First-principles data

We ran DFT-LDA on zinc blende ZnS with Mg on 8.33% of the cation sites (stress-free, one quasi-random Zn44Mg4S48 cell) (remark: not checked against measurements) and found that its relative energy with respect to the wurtzite phase is -5.4 meV per formula unit. When zinc-blende-phase GaN alloyed with P on 4.17% of the anion sublattice (supercell of Ga48P2N46, σ_ij = 0 for all components) is calculated with HSE06 on r2SCAN+rVV10 geometries (remark: not checked against measurements), the relative energy with respect to the wurtzite phase is 18.0 meV per formula unit. We ran DFT-LDA on rock salt AlN with Mg on 12.5% of the cation sites and Zr on 12.5% of the cation sites (stress-free, one quasi-random Al36Mg6Zr6N48 cell) (remark: the same calculation in r2SCAN+rVV10 missed its lab check) and found that its relative energy with respect to the wurtzite phase is 59.3 meV per formula unit. We ran r2SCAN meta-GGA on rock salt GaN with Be on 4.17% of the cation sites and Hf on 4.17% of the cation sites (stress-free, one quasi-random Ga44Be2Hf2N48 cell) (remark: the same calculation in r2SCAN+rVV10 missed its lab check) and found that its relative energy with respect to the wurtzite phase is 857.2 meV per formula unit. We ran r2SCAN+rVV10 on hexagonal Al0.75Sc0.25N (layered, basal planes fixed flat) with site occupancies of 4.17% Ca (cation) and 4.17% O (anion) (fully relaxed, single Al34Sc12Ca2N46O2 SQS) (remark: not checked against measurements) and found that its relative energy with respect to the wurtzite phase is 124.9 meV per formula unit. When Li-Y co-doped h-BN-like ZnO (4.17% Li, 4.17% Y of cation sites), constrained to be planar (fully relaxed, single Zn44Li2Y2O48 SQS) is calculated with DFT (PBEsol) (remark: not checked against measurements), the relative energy with respect to the wurtzite phase is 98.2 meV per formula unit. When ZB AlN containing 8.33% beryllium and 8.33% zirconium (cation basis) (fully relaxed, single Al40Be4Zr4N48 SQS) is calculated with DFT (PBEsol) (remark: not checked against measurements), the relative energy with respect to the wurtzite phase is 42.7 meV per formula unit. We ran r2SCAN+rVV10 on ZB GaN containing 12.5% calcium and 12.5% germanium (cation basis) (fully relaxed, single Ga36Ca6Ge6N48 SQS) (remark: not checked against measurements) and found that its relative energy with respect to the wurtzite phase is 3.5 meV per formula unit.